Simulation summary

compound	space group	case	functional	remark	result
α-cristobalite SiO2(101) with 4.9 single silanols per nm²	-	reaction O-H* + HfI4 → O-HfI3* + HI (first ligand exchange), 1.63 nm² cell	r2SCAN+rVV10	-	zero-point vibrational energy (ZPVE) correction to the barrier height, measured from the adsorbed state -0.12 eV; ΔZPE of the transition state relative to the separated reactants -0.11 eV; zero-point energy correction to the adsorption energy before reaction 0.02 eV; difference in zero-point energy between the separated products and the separated reactants (products minus reactants) -0.16 eV
gas-phase dissociation CH2OMe⁻ (rearranged) → HCHO + CH3⁻	-	parent molecule: methoxymethyl radical	ωB97M-V//ωB97X-D3(BJ)	not checked against measurements	dissociation energy D_0 2.10 eV
otherwise H-terminated Ge(001)-(2×1)	-	reaction H2Se(g) → SeH* + H* (dissociative adsorption) at the two atoms of one dimer (bare Ge and bare Ge), 2.56 nm² cell	HSE06-D3(BJ)//r2SCAN+rVV10 with a ωB97M-V cluster correction	not checked against measurements	adsorption energy before reaction, E(adsorbed) − E(separated) -0.76 eV; reaction energy from separated reactants to product -2.15 eV
AlF<sub>3</sub>/α-AlF<sub>3</sub>(01-12) with one AlF<sub>3</sub> unit added	-	reaction Al(PMe3)2* + 3 F* → AlF3(PMe3)2(g) at the added Al atom (originally bonded to 5 F), 1.92 nm² cell	HSE06-D3(BJ)//r2SCAN+rVV10	not checked against measurements; a state may be metastable	ΔE<sub>des</sub> of the etch product 3.43 eV
gas-phase dissociation SnH2Et → SnHEt + H	-	-	PBE0-D3(BJ)//ωB97X-D3(BJ)	not checked against measurements	bond strength (BDE, 0 K) 2.02 eV
YNi<sub>2</sub>Si<sub>2</sub>	I4/mmm	r2SCAN structure	r2SCAN+SOC + Boltzmann transport with a constant mean free path	not checked against measurements	orbital contribution to the transverse MR ratio (3-axis avg., B·λ = 100 T·nm) 0.78 %; orbital contribution to the transverse MR ratio (3-axis avg., B·λ = 1000 T·nm) 22 %; ordinary (orbital) longitudinal magnetoresistance averaged over three axes at a field–mean-free-path product of 100 T nm 0.38 %; ordinary (orbital) longitudinal magnetoresistance averaged over three axes at a field–mean-free-path product of 1000 T nm 9.8 %
gaseous Co(PF3)2⁻	-	singlet, anion of: bis(trifluorophosphine)cobalt	ωB97X-D3(BJ)	a ground state's spin is unsure	r(Co-P) (center to ligand) 1.958 angstrom; P-Co-P bond angle 116 degrees
hcp Ru(0001)/7 N atoms per nm²/hcp Ru(0001) junction	-	listed from the bottom up, close-packed rows parallel	DFT (r2SCAN)	an idealized interface	q<sub>Bader</sub>(N), interlayer average -1.11 e; minimum N-Ru distance 2.00 angstrom
the reaction SiH2OCH(CH2N(CH3)2)(CH3)* → SiHOCH(CH2N(CH3)2)(CH3)* + H* on Ni-terminated δ-Ni2Si(100) (axes b < a < c)	-	-	harmonic transition-state theory on r2SCAN+rVV10//rev-vdW-DF2	the same calculation in rev-vdW-DF2 missed its lab check on barriers	200 °C forward rate constant, log10(k/s⁻¹) 9.4; 300 °C forward rate constant, log10(k/s⁻¹) 10.2; 400 °C forward rate constant, log10(k/s⁻¹) 10.8; log10(k<sub>rev</sub>/s⁻¹) at 300 °C, per site at unit coverages 13.1
rutile-phase TiO<sub>2</sub>	-	(101) film at -1% biaxial strain, space group P21/c, the ideal rutile cell's axes	r2SCAN+rVV10	this method missed its lab check; r2SCAN+rVV10 missed a lab check of how strain shifts anatase's soft mode; undoped rutile TiO2 comes out much too soft	soft phonon frequency for polarization along a 116 cm^-1; soft-mode frequency ω<sub>s</sub> in the b direction 134 cm^-1; soft-mode wavenumber along c 116 cm^-1; soft-mode share of the a-axis lattice permittivity 0.60; ratio of the soft-mode dielectric strength to the ionic permittivity along b 0.92; soft-mode fraction of the ionic dielectric constant along c 0.59
p(2×2)-O/Ir(111) (0.25 ML, fcc hollow)	-	C atom (bonded to 3 H and C; 2.4 Å above the adsorbate-free surface's top heavy atom) of intact adsorbed C2H6, coverage 0.98 per nm²	PBEsol ΔSCF on r2SCAN+rVV10 geometries	-	BE(C 1s) relative to the Fermi edge with single-line experimental calibration 283.85 eV
reaction NbOCl(g) → NbO(g) + Cl(g)	-	-	r2SCAN-D4//ωB97X-D3(BJ)	not checked against measurements	bond strength (BDE, 0 K) 4.52 eV
the gas-phase dissociative electron attachment e⁻ + YI2(OH) → YI2⁻ + OH	-	-	PBE0-D3(BJ)//ωB97X-D3(BJ)	not checked against measurements	thermodynamic threshold energy at 0 K 3.89 eV
the reaction Cu(CF3C(O)CC(CF3)O)(cod)* → Cu(cod)* + CF3C(O)CC(CF3)O* on Al-terminated θ-CuAl2(001)	-	cod: 1,5-cyclooctadiene	r2SCAN+rVV10//rev-vdW-DF2	this method puts whole depositions too far uphill	ΔE of reaction with adsorbates at infinite separation -0.58 eV
2H-tungsten disulphide	P6<sub>3</sub>/mmc	point defect Ce<sub>W</sub>	DD-RSH-CAM	a lower state may be missing; not checked against measurements	maximum stable charge state 0.00 e
bare Pt(111)	-	reaction Mo(NtBu)2(NMe2)2 → C12H29MoN4* + H* (by C-H scission; Mo(NtBu)2(NMe2)2 = bis(tert-butylimido)bis(dimethylamido)molybdenum), 1.07 nm² cell	r2SCAN+rVV10	not checked against measurements; its electronic state is in doubt	reaction energy from the separated reactants to the adsorbed products -4.32 eV
Cr(CO)<sub>6</sub>-adsorbed hydroxylated α-Al<sub>2</sub>O<sub>3</sub> (0001) surface, 15.3 bridging OH groups/nm²	-	coverage 0.73 per nm², intact	RPBE-D3//r2SCAN+rVV10	not checked against measurements	adsorption energy (negative if bound) -0.49 eV
4H-SiC(0001), with one H on each top Si atom, after replacing 9.2 H per nm² by F	-	removal of one surface atom as CF4(g), 0.98 nm² cell	RPBE//r2SCAN+rVV10	not checked against measurements; a rebuilt layer, which a real surface needn't reach; an upper bound; on the hexagonally stacked one of this polytype's two terraces	minimum removal energy over the sites sampled, any ligands coming from the surface 13.06 eV
near-interface Si_C in SiO<sub>2</sub>/4H-SiC (polar faces)	-	3.0 Å into the 4H-SiC from interface 2, the C face, (000-1), of 4H-SiC against SiO2, at a site bonded to 4 Si	DFT (r2SCAN)	one site in one model; one charge is only metastable; the same calculation in HSE06 missed its lab check	thermodynamic transition level ε(0/-1) relative to the 4H-SiC valence band maximum 2.89 eV; thermodynamic transition level ε(0/-2) relative to the 4H-SiC valence band maximum 2.76 eV; thermodynamic transition level ε(-1/-2) relative to the 4H-SiC valence band maximum 2.62 eV
gas-phase reaction MoO2Br2 + Si(OCH3)(OSiH3)3 → MoO2(OSi(OSiH3)3)Br + CH3Br	-	second reactant: a molecular model of a methoxy group; surface modeled: silica	transition-state theory with Eckart tunneling on ωB97M-V//ωB97X-D3(BJ)	not checked against measurements	log10 P<sub>rxn</sub> (per collision, T = 100 °C, high-pressure limit) -34.7; log10 P<sub>rxn</sub> (per collision, T = 200 °C, high-pressure limit) -29.0; log10 P<sub>rxn</sub> (per collision, T = 300 °C, high-pressure limit) -25.3; log10 P<sub>rxn</sub> (per collision, T = 400 °C, high-pressure limit) -22.6
free-standing HfO<sub>2</sub> slab (parent phase: polar orthorhombic Pca21, orientation: (001), cation layers: 6)	-	polar axis c, with 2 × (O replaced by NH) on each face per 26 Å² cell, faces named by its polarization as cut	r2SCAN+rVV10	not checked against measurements; the film left that phase as it relaxed, and what it became depends on the search	excess stress per surface in the direction of the 5.01 Å cell edge (positive values tensile) -2.47 N/m; excess stress per surface transverse to the 5.01 Å cell edge (positive values tensile) 1.01 N/m; magnitude of the excess shear stress per face along the 5.01 Å cell edge 4.66 N/m
In-doped 3C-SiC (F-43m) with 3.7% of the C sites substituted (1.8×10²¹ cm⁻³)	-	periodic array of neutral dopants, at the undoped r2SCAN lattice, no spin-orbit coupling	DFT (r2SCAN)	not checked against measurements	computed mean energy of the lowest minority-spin impurity band in the gap (above the valence band edge) 1.32 eV; computed bottom of the lowest minority-spin impurity band in the gap (above the valence band edge) 0.88 eV; computed top of the lowest minority-spin impurity band in the gap (above the valence band edge) 2.35 eV; filling of the lowest minority-spin dopant-induced band in the energy gap 97 %; share on In of the lowest minority-spin impurity band in the gap 34 %; share of the lowest minority-spin intragap impurity band carried by the host atoms adjacent to the In dopant 29 %
Al(CH<sub>3</sub>CH(CH<sub>2</sub>)CH<sub>3</sub>)2(Me-amd) on Al/Ir-terminated IrAl(110)	-	Me-amd: N,N'-dimethylacetamidinate	detailed balance with unit sticking on rev-vdW-DF2	this method missed its lab check on binding energies	log10 of the desorption rate constant in s⁻¹ at 200 °C -2.6; log10 of the desorption rate constant in s⁻¹ at 300 °C 1.6; log10 of the desorption rate constant in s⁻¹ at 400 °C 4.6
surface reaction CH<sub>2</sub>C(O)CHC(O)O_ads → CH<sub>2</sub>C(CH)O_ads + CO<sub>2</sub>_ads over Cu(111)	-	-	optB88-vdW//rev-vdW-DF2	not checked against measurements	ΔE of reaction with adsorbates at infinite separation 0.70 eV
BuSH adsorbed on TiN(111), with a full layer of O in the places of the next N, and H on one O in three	-	coverage 1.08 per nm², intact	r2SCAN+rVV10	an idealized termination	surface deformation energy 0.05 eV; molecular deformation energy on adsorption 0.06 eV; E<sub>int</sub> between the deformed adsorbate and surface -0.97 eV; nonlocal correlation contribution to the adsorption energy (dispersion) -0.42 eV
amorphous oxide with a metal composition of In:Ga:Zn = 1:3:2	-	Ga atom (bonded to 4 O; 3.64 Å from the defect) at interstitial H (charge +1; as a hydroxyl; nearest metals Ga at 2.3 Å, Zn at 2.4 Å, Zn at 2.7 Å, Zn at 2.7 Å and Ga at 3.2 Å)	DFT (r2SCAN)	not checked against measurements; a learned potential made the glass; without the cell's charged background, about 0.2 eV higher per unit of positive charge; with the core hole its sign may differ	initial-state Ga 1s binding energy relative to the average for gallium in the defect-free film 0.21 eV; Ga 1s binding energy shift without final-state effects, relative to the same atom in the absence of the defect 0.13 eV
amorphous InGaZnO<sub>4</sub>	-	O atom (neighbours Ga at 1.82 Å (which has 4 O), Zn at 1.91 Å (4 O), In at 2.27 Å (6 O); 1.47 Å from the defect) at an O vacancy (charge +2; the missing O was bonded to 1 In and 2 Ga; nearest metals Ga at 1.9 Å, Ga at 2.2 Å, In at 2.3 Å, Zn at 2.8 Å and Zn at 2.9 Å)	LAK with a full core hole on r2SCAN geometries	such values missed their lab check; a learned potential made the glass	O K-edge XANES onset shift (same atom, with defect minus without) 0.03 eV; O K-edge XAS spectral centroid relative to that of the same atom in the absence of the defect -0.24 eV
gas-phase reaction MoCl5(NHMe2) → MoCl5 + HNMe2	-	-	a collision-limit estimate on CCSD(T)//PBE0-D3(BJ)	not checked against measurements	log10 of an upper bound on the high-pressure rate constant in s⁻¹ at 200 °C 5.3; log10 of an upper bound on the high-pressure rate constant in s⁻¹ at 300 °C 7.7; log10 of an upper bound on the high-pressure rate constant in s⁻¹ at 400 °C 9.3
carbon ingress at the (110) face of molybdenum	-	1.8 C atoms/nm², from its most stable site on the surface to that up to 2.15 Å deep	BEEF-vdW on rescaled rev-vdW-DF2 geometries	-	E<sub>a</sub> (overall, without ZPE) 1.68 eV
the gas-phase abstraction SiH2Cl2 + CF3 → SiHCl2 + CHF3	-	-	CCSD(T)//ωB97X-D3(BJ)	the same calculation in ωB97M-V missed its lab check on activation energies	activation enthalpy at 298 K relative to the separated reactants on the doublet surface 26.9 kJ/mol
aqueous reaction H2O + Sc(OH)2(OSc(OH)2(H2O))(H2O) → Sc(OH)3(H2O) + Sc(OH)3(H2O)	-	undissociated molecules at 1 mol/L in pure water, no explicit solvent	LC-ωPBE-D3(BJ)/SMD//B3LYP-D4	checked against only a few measurements	change in Gibbs energy on reaction at 25 °C 39.7 kJ/mol
gas-phase dissociative electron attachment e⁻ + AlH(iBu) → AlH + iBu⁻	-	-	B2GP-PLYP-D3(BJ)//ωB97X-D3(BJ)	not checked against measurements	thermodynamic threshold energy at 0 K 1.81 eV